Within r2SCAN meta-GGA, Pd7Ga2Sn in I4/mmm is found to have a plasma frequency of 4.24 eV, a rms Fermi velocity of 6.73 ×10⁵ m/s, a resistivity times mean free path of 19.8 ×10⁻¹⁶ Ω m², a lowest plasma frequency of 3.95 eV, a highest plasma frequency of 4.37 eV and a resistivity times mean free path along best axis of 19.2 ×10⁻¹⁶ Ω m².
Within r2SCAN meta-GGA, CaWB₄ in P6/mmm is found to have a plasma frequency of 4.85 eV, a rms Fermi velocity of 7.26 ×10⁵ m/s, a resistivity times mean free path of 15.5 ×10⁻¹⁶ Ω m², a lowest plasma frequency of 2.72 eV, a highest plasma frequency of 5.62 eV and a resistivity times mean free path along best axis of 11.8 ×10⁻¹⁶ Ω m².
Within r2SCAN meta-GGA, SrMgNi in Immm is found to have a plasma frequency of 3.56 eV, a rms Fermi velocity of 5.53 ×10⁵ m/s, a resistivity times mean free path of 22.2 ×10⁻¹⁶ Ω m², a lowest plasma frequency of 3.02 eV, a highest plasma frequency of 4.08 eV and a resistivity times mean free path along best axis of 17.5 ×10⁻¹⁶ Ω m².
Pd₄Cu₃Al in I4/mmm was studied in r2SCAN meta-GGA, where its plasma frequency equals 5.35 eV, its rms Fermi velocity equals 7.99 ×10⁵ m/s, its resistivity times mean free path equals 14.8 ×10⁻¹⁶ Ω m², its lowest plasma frequency equals 5.23 eV, its highest plasma frequency equals 5.41 eV and its resistivity times mean free path along best axis equals 14.2 ×10⁻¹⁶ Ω m².
Hf2TiInN in P4/mmm was studied in r2SCAN meta-GGA, where its plasma frequency equals 1.83 eV, its rms Fermi velocity equals 2.65 ×10⁵ m/s and its resistivity times mean free path equals 40.8 ×10⁻¹⁶ Ω m².
Within r2SCAN meta-GGA, Ca₂Pt₃Al₉ in C2/c is found to have a plasma frequency of 3.08 eV, a rms Fermi velocity of 6.28 ×10⁵ m/s, a resistivity times mean free path of 34.6 ×10⁻¹⁶ Ω m², a lowest plasma frequency of 1.96 eV, a highest plasma frequency of 3.51 eV and a resistivity times mean free path along best axis of 26.7 ×10⁻¹⁶ Ω m².
Zr₃Pd₄Ge₄ in Immm was studied in r2SCAN meta-GGA, where its plasma frequency equals 1.81 eV, its rms Fermi velocity equals 3.14 ×10⁵ m/s, its resistivity times mean free path equals 57.7 ×10⁻¹⁶ Ω m², its lowest plasma frequency equals 1.11 eV, its highest plasma frequency equals 2.25 eV and its resistivity times mean free path along best axis equals 39.7 ×10⁻¹⁶ Ω m².
La₂ScMg in P4mm was studied in r2SCAN meta-GGA, where its plasma frequency equals 2.95 eV, its rms Fermi velocity equals 3.31 ×10⁵ m/s, its resistivity times mean free path equals 19.7 ×10⁻¹⁶ Ω m², its lowest plasma frequency equals 1.37 eV, its highest plasma frequency equals 3.48 eV and its resistivity times mean free path along best axis equals 14.3 ×10⁻¹⁶ Ω m².
PtSb₂ in Pnnm was studied in r2SCAN meta-GGA, where its plasma frequency equals 2.85 eV, its rms Fermi velocity equals 6.81 ×10⁵ m/s, its resistivity times mean free path equals 42.6 ×10⁻¹⁶ Ω m², its lowest plasma frequency equals 2.52 eV, its highest plasma frequency equals 3.22 eV and its resistivity times mean free path along best axis equals 34.7 ×10⁻¹⁶ Ω m².
NiIr in Pmma was studied in r2SCAN meta-GGA, where its plasma frequency equals 4.47 eV, its rms Fermi velocity equals 2.79 ×10⁵ m/s, its resistivity times mean free path equals 7.74 ×10⁻¹⁶ Ω m², its lowest plasma frequency equals 3.62 eV, its highest plasma frequency equals 4.88 eV and its resistivity times mean free path along best axis equals 6.27 ×10⁻¹⁶ Ω m².
Within r2SCAN meta-GGA, Ba₂AgAu in Pmc2₁ is found to have a plasma frequency of 2.57 eV, a rms Fermi velocity of 3.75 ×10⁵ m/s, a resistivity times mean free path of 29.8 ×10⁻¹⁶ Ω m², a lowest plasma frequency of 2.40 eV, a highest plasma frequency of 2.79 eV and a resistivity times mean free path along best axis of 25.9 ×10⁻¹⁶ Ω m².
AgOs₂O₂Br₆ in Cm was studied in r2SCAN+rVV10, where its plasma frequency equals 2.90 eV, its rms Fermi velocity equals 3.84 ×10⁵ m/s, its resistivity times mean free path equals 28.1 ×10⁻¹⁶ Ω m², its lowest plasma frequency equals 0.63 eV, its highest plasma frequency equals 4.93 eV and its resistivity times mean free path along best axis equals 10.7 ×10⁻¹⁶ Ω m².
Ag₂Bi in Fd-3m was studied in r2SCAN meta-GGA, where its plasma frequency equals 5.43 eV, its rms Fermi velocity equals 9.09 ×10⁵ m/s and its resistivity times mean free path equals 16.0 ×10⁻¹⁶ Ω m².
Within r2SCAN meta-GGA, SrLa₂Sn₂ in P4/mbm is found to have a plasma frequency of 1.76 eV, a rms Fermi velocity of 3.06 ×10⁵ m/s, a resistivity times mean free path of 49.5 ×10⁻¹⁶ Ω m², a lowest plasma frequency of 1.63 eV, a highest plasma frequency of 1.82 eV and a resistivity times mean free path along best axis of 47.7 ×10⁻¹⁶ Ω m².
Ti3IrAl2N in Fd-3m was studied in r2SCAN meta-GGA, where its plasma frequency equals 2.30 eV, its rms Fermi velocity equals 2.43 ×10⁵ m/s and its resistivity times mean free path equals 24.9 ×10⁻¹⁶ Ω m².
Zr3Si2 in P4/mbm was studied in r2SCAN meta-GGA, where its plasma frequency equals 3.54 eV, its rms Fermi velocity equals 3.41 ×10⁵ m/s, its resistivity times mean free path equals 13.9 ×10⁻¹⁶ Ω m², its lowest plasma frequency equals 3.38 eV, its highest plasma frequency equals 3.85 eV and its resistivity times mean free path along best axis equals 11.7 ×10⁻¹⁶ Ω m².